DFT results

Nb2O3 in R-3 | r2SCAN | elastic constant C11: 250 GPa | elastic constant C12: 118 GPa | elastic constant C13: 103 GPa | elastic constant C33: 244 GPa | elastic constant C44: 86.6 GPa | elastic constant C14: 23.6 GPa
LaAgMo2O8 in P-3m1 | r2SCAN | calculated smallest direct gap: 3.56 eV
ScNi2Si2 in P4/nmm | r2SCAN | bulk modulus B_0: 161 GPa
C11H8Cl2CuN2O in P-1 | r2SCAN+rVV10 | valence band effective density of states N_v at 300 K: 4.4e+20 cm^-3 | energy separation to the next valence band of the same spin: 0.00 eV | energy distance to the opposite-spin VBM: 0.09 eV
Ce2ScI6 in C2/m | r2SCAN+rVV10 | Ce local moment: 1.51 Bohr magnetons | Sc local moment: 0.61 Bohr magnetons
CaTiIr2Ga in I-4m2 | r2SCAN | spectral position of the reflectivity minimum: 410 nm | reflectivity at the dip: 43 %
TaZn8 in I4/mmm | r2SCAN | plasma energy: 4.70 eV | root-mean-square Fermi velocity: 5.53 ×10⁵ m/s | product of resistivity and mean free path: 13.5 ×10⁻¹⁶ Ω m² | min. plasma freq.: 4.63 eV | maximum plasma energy ħω_p: 4.85 eV | figure of merit ρλ along the optimal transport axis: 13.3 ×10⁻¹⁶ Ω m²
LiNbO3-type FeScO3 | r2SCAN+U | electron effective mass m*: 10.00 mₑ
CsCrO3(OH) in P21/c | r2SCAN shifted to the HSE06 gap | static refractive index n(0): 1.81 | electronic dielectric constant: 3.28 | n(589 nm): 1.86 | double refraction at long wavelengths: 0.102 | Δn at 589 nm: 0.115 | reciprocal dispersive power: 22
ordered Mg0.75Hg0.25O in Pmn2_1 | r2SCAN | elastic constant C11: 170 GPa | elastic constant C12: 95.1 GPa | elastic constant C13: 87.5 GPa | elastic constant C22: 168 GPa | elastic constant C23: 86.9 GPa | elastic constant C33: 177 GPa
K2NiO2 in I4/mmm | r2SCAN+U | elastic constant C11: 47.0 GPa | elastic constant C12: 22.7 GPa | elastic constant C13: 22.2 GPa | elastic constant C33: 90.0 GPa | elastic constant C44: 11.9 GPa | elastic constant C66: 25.0 GPa
Sr2IrPtIn4 in Amm2 | r2SCAN | G: 30.6 GPa | modulus of elasticity: 78.6 GPa | Poisson's ratio (μ): 0.28 | D_calc: 8.68 g/cc | B: 57.0 GPa | elastic anisotropy index Aᵁ: 0.90
Ba4NiGa3 in Pmm2 | r2SCAN | product of resistivity and electron mean free path along the least favourable axis: 94.9 ×10⁻¹⁶ Ω m²
BaCu2Sb2 in I4/mmm | r2SCAN | mean Bader atomic volume of barium: 26.1 Å3 | mean Bader atomic volume of copper: 16.6 Å3 | mean Bader atomic volume of antimony: 29.7 Å3
Sb2Po2S in R-3m | r2SCAN+rVV10 | optical absorption per unit volume of a small spherical particle in water between 400 and 700 nm: 7.0 μm²/μm³ | optical absorption per unit volume of a small spherical particle in water between 700 and 1350 nm: 1.5 μm²/μm³
Y8GeSi3Te4 in R-3m | r2SCAN+rVV10 | unscreened Drude plasma frequency ħω_p: 1.87 eV | minimum Drude plasma frequency over polarization directions: 1.70 eV | lowest volume plasmon energy E_p: 15.26 eV | total solar absorptance of an opaque surface: 61 % | luminous transmittance of a 10 nm thick film: 41 % | hyperbolic spectral bandwidth Δ(ħω): 0.00 eV
CuIrS2 in P2_1/m | r2SCAN | electron effective mass m*: 0.40 mₑ
DyFeTeO6 in P-31c | HSE06 (remark: 4f levels left out) | calculated E_g: 3.9 eV
Sc6Rh5Sn in Immm | r2SCAN | lightness in the CIE L*a*b* color space: 66 | colour parameter a*: 12 | CIELAB b*: 5 | C* (CIELAB color): 13
FeRh4Pt in P4/mmm | r2SCAN | average net Bader charge per Fe atom: 0.62 e | average net Bader charge per Rh atom: -0.10 e | average net Bader charge per Pt atom: -0.20 e
TlInCr2O8·2H2O in C2/m | r2SCAN | enthalpy of formation: -1.5 eV per atom
CuNi2AsO6 in P1 | r2SCAN+U | average spin moment m_s per Cu site including the moments it induces: 1 Bohr magnetons
TiNi15Si4 in P4/mmm | r2SCAN | unscreened Drude plasma frequency ħω_p: 1.82 eV | minimum Drude plasma frequency over polarization directions: 1.39 eV | lowest volume plasmon energy E_p: 19.46 eV | plasmonic quality factor −ε_1/ε_2 at 633 nm: 0.33 | total solar absorptance of an opaque surface: 35 % | luminous transmittance of a 10 nm thick film: 17 %
Ca7H12At2 in P-6 | r2SCAN shifted to the HSE06 gap + SOC | static refractive index n(0): 2.14 | electronic dielectric constant: 4.59 | n(589 nm): 2.24 | double refraction at long wavelengths: 0.030 | Δn at 589 nm: 0.046 | reciprocal dispersive power: 16
C4H4N8 in P2_1/c | r2SCAN+rVV10 | average net Bader charge per C atom: 0.41 e | average net Bader charge per H atom: 0.17 e | average net Bader charge per N atom: -0.29 e
hexagonal ZrRuAs | r2SCAN | average net Bader charge per Zr atom: 1.60 e | average net Bader charge per Ru atom: -0.59 e | average net Bader charge per As atom: -1.01 e
SrAgGa in Pnma | r2SCAN | reflectance at 450 nm: 62 % | reflectance at 550 nm: 61 % | reflectance at 633 nm: 54 % | reflectance at 650 nm: 54 %
Mn2Ni3P in R-3m | r2SCAN | volume dependence of the magnetic moment, ∂ln m/∂ln V: 0.53 | B: 166 GPa
LiMgPtSn in F-43m | r2SCAN | mean ε2 over 800–2500 nm (interband only, no Drude term): 8.0
CoCuGa2 in P4/mmm | r2SCAN | cell volume per atom: 12 Å^3/atom
MoNiPt6 in P4/mmm | r2SCAN (remark: metallic, and in good metals electrons carry most of the heat) | bulk-to-shear modulus ratio: 2.59 | longitudinal acoustic velocity: 4.57 km/s | transverse sound velocity: 2.31 km/s | average speed of sound: 2.59 km/s | Θ_D: 314 K | lower limit of lattice thermal conductivity: 0.85 W/mK
C18H12BrNO3 in P1 | r2SCAN+rVV10 shifted to the HSE06 gap | index of refraction at 41° to the b-axis for a wavelength of 589 nm: 1.70 | refractive index at 589 nm in a direction 58° from the a axis: 1.92 | principal refractive index at 589 nm (axis inclined 48° to c): 1.96